Simulation summary

Ga₃AlAs₂P₂ (Cm) was studied in PBEsol, where its mean distance from the P site to its 4 nearest neighbours equals 2.371 Å. Within r2SCAN, In₂Al₂As₃P (Pm) is found to have a mean distance from the P site to its 4 nearest neighbours of 2.457 Å.